DFT results

Formula	Symmetry	Functional	Computed band gap [eV]
Sr2TiPbO6	P4/mmm, tetragonal	r2SCAN	0.53